DFT results

- monoclinic Fe5Ni2 [C2/m, monoclinic], (100) slab, 12.2 Å film: WC (remark: doubtful: it includes the strain energy of another functional's geometry) E_surf 2.66 J/m2
- Pb5S3SeTe [R3m], (11-20) surface, 8.6 Å film: MACE-MPA-0 (machine-learned potential) E_surf 0.19 J/m2
- wurtzite indium antimonide [P6_3mc, hexagonal], (10-10) slab, 11.8 Å film: SevenNet-l3i5+D3(BJ) (machine-learned potential) E_surf 0.44 J/m2
- cotunnite-type calcium hydride, (010) slab, 3.5 Å film: PBE (remark: doubtful: it includes the strain energy of another functional's geometry) E_surf 0.56 J/m2